DFT results

TaMo2ReS4Te4 (Pm) was studied in DFT-PBEsol, where its density of states within about 0.4 eV of the Fermi energy equals 0.318 states/eV per atom.

Within DFT-PBE, an antimony atom occupying a selenium lattice site (Sb_Se) in In2Fe2CSe (P4mm) (site fraction 1/4) is found to have a density of states within about 0.4 eV of the Fermi energy of 0.630 states/eV per atom.

Within DFT-PBEsol, Sn4Si4C5Ge3 (Pm) is found to have a density of states within about 0.4 eV of the Fermi energy of 0.159 states/eV per atom.

Within WC, Hf4CN3 (Pm-3m) (remark: doubtful) is found to have a density of states within about 0.4 eV of the Fermi energy of 0.258 states/eV per atom.

Within DFT-r2SCAN, Bi substituting for Ti (site 1 of 2) in HfTi2NbN4 (P3m1) (1 in 8) is found to have a density of states within about 0.4 eV of the Fermi energy of 0.394 states/eV per atom.

Within vdW-DF-C09, a neutral silicon antisite on the niobium site (Si_Nb) in NbSi3C4 (P3m1) (periodic cell with 32 atoms) is found to have a density of states within about 0.4 eV of the Fermi energy of 0.195 states/eV per atom.

Within DFT-r2SCAN, a neutral Ni vacancy in FeNiN (P4/mmm) (24-atom cell) is found to have a density of states within about 0.4 eV of the Fermi energy of 0.649 states/eV per atom, a spin polarisation of the electronic states near the Fermi level of -19.27 %, a total spin moment per cell of 23.18 Bohr magnetons and a maximum local spin moment of 2.838 Bohr magnetons.

AlB2-type yttrium diboride was studied in LAK, where its density of states within about 0.4 eV of the Fermi energy equals 0.270 states/eV per atom.

cesium-I was studied in DFT-PBE, where its density of states within about 0.4 eV of the Fermi energy equals 0.853 states/eV per atom, its polycrystalline shear modulus in the Voigt-Reuss-Hill approximation equals 2.94 GPa, its modulus of elasticity (Hill average) equals 7.83 GPa, its elastic modulus C11 equals 9.64 GPa, its elastic modulus C12 equals 6.89 GPa and its elastic modulus C44 equals 4.84 GPa. As measured, it has a shear modulus of 0.65 GPa (bcc), a Young's modulus of 1.7 GPa (bcc, 300 K, annealed), a C11 of 2.47 GPa (bcc), a C12 of 2.06 GPa (cubic, single crystal, 78 K) and a C44 of 1.48 GPa (bcc, single crystal, 78 K).

Within PBE+D3(BJ), Al3As3N8 (Pm) is found to have a density of states within about 0.4 eV of the Fermi energy of 0.053 states/eV per atom.

A silver atom occupying a magnesium lattice site (Ag_Mg) (site 2 of 3) in Mg7Li (P-6m2) (site fraction 1/21) was studied in r2SCAN+rVV10, where its density of states within about 0.4 eV of the Fermi energy equals 0.345 states/eV per atom.

A two-dimensional (2D) nanosheet of ZrSnSe4 was studied in DFT-PBE, where its density of states within about 0.4 eV of the Fermi energy equals 0.236 states/eV per atom.

Within DFT (LDA), CuBr2 (cupric bromide) (C2/m) (biaxially strained by -0.8% in the (001) plane) is found to have a density of states within about 0.4 eV of the Fermi energy of 0.617 states/eV per atom.

Within TPSS, a neutral nitrogen interstitial defect (N_i) in WIr3O8 (Immm) (periodic cell with 24 atoms) is found to have a density of states within about 0.4 eV of the Fermi energy of 0.368 states/eV per atom.

ZrSi2 (zirconium disilicide) (Cmcm) was studied in r2SCAN+D3(BJ)-ATM, where its density of states within about 0.4 eV of the Fermi energy equals 0.228 states/eV per atom.

Within DFT-PBE, a neutral copper interstitial defect (Cu_i) in TaWSi2C4 (P3m1) (periodic cell with 32 atoms) is found to have a density of states within about 0.4 eV of the Fermi energy of 0.326 states/eV per atom.